First-principles data

crystal; symmetry; system; theory; remark; result
Ru; No. 194; decohesion at a (0001) layer of interstitial hydrogen atoms, 15.79 H per nm² or 1 per primitive cell of the plane, neutral cell, cut between atomic planes 2.13 Å apart; PBEsol on rescaled r2SCAN geometries; not checked against measurements; relaxed work of separation (both faces together) 3.86 J/m²
GaN; No. 186; cleavage fracture on (11-20) planes, wurtzite structure, cut between atomic planes 1.59 Å apart, with Ga and N outermost on both sides; PBEsol on rescaled r2SCAN geometries; not checked against measurements; "relaxed work of separation (both faces together, in the 1×1 cell) 3.73 J/m²; rigid work of separation (both faces together, unrelaxed) 4.62 J/m²; peak traction (in rigid separation, estimated at r2SCAN's peak opening) 37.0 GPa"
Co; No. 194; cleavage fracture on (0001) planes, cut between atomic planes 1.98 Å apart; r2SCAN+rVV10 on rescaled PBEsol geometries; not checked against measurements; "relaxed work of separation (both faces together, in the 1×1 cell) 5.08 J/m²; rigid work of separation (both faces together, unrelaxed) 5.26 J/m²; peak traction (in rigid separation, estimated at PBEsol's peak opening) 36.6 GPa"
RuSi; Pm-3m; cleavage on the (100) plane, with a stepped cut in a cell of 4.12 × 4.12 Å; DFT-r2SCAN; "not checked against measurements; r2SCAN probably overstates the clean faces' magnetism"; relaxed work of separation (both faces together, for the lowest structure found in r2SCAN) 3.72 J/m²